DFT results

Crystal  Case  Functional  Remark  Inverse-square step repulsion constant A (A/w² contribution to the step energy per length at separation w) [meV Å]
nickel silicide NiSi2  type-B ledge (close-packed, with a triangular microfacet as its riser) on the (111)-oriented surface, CaF2-type, no reconstruction, step one layer high  LDA on rescaled PBEsol geometries  not checked against measurements; not converged with the slab's thickness or the k-mesh; not resolved from the numerical error  252